| Crystal | Case | Method | Remark | Initial-state In 1s binding-energy shift (relative to its element's mean in the defect-free film) [eV] | Initial-state In 1s binding-energy shift (relative to the same atom without the defect) [eV] |
|---|---|---|---|---|---|
| a-InGaZnO4 (cooling rate 3 K/ps) | In atom (bonded to 4 O and 1 H; to 4 O without the defect; 1.85 Å from the defect) at an O vacancy holding one H (charge -1; as H on metal; the missing O was bonded to 2 Ga and 1 Zn; nearest metals Zn at 1.4 Å, Ga at 1.4 Å, Ga at 2.0 Å, Zn at 3.4 Å and Zn at 3.7 Å) | r²SCAN | not checked against measurements; a learned potential made the glass; it may ionize in a larger cell; metals trap two of the electrons, and in HSE06 such forms are almost never as stable as charge +1; without the cell's charged background, about 0.2 eV higher per unit of positive charge; with the core hole its sign may differ | 0.14 | -0.47 |